At the DFT (PBEsol) level, {Ca8Lu3Y1}[Mg4Al2Sc2](Si12)O48:Ce shows a cell constant of the host material (a) of 11.990 Å.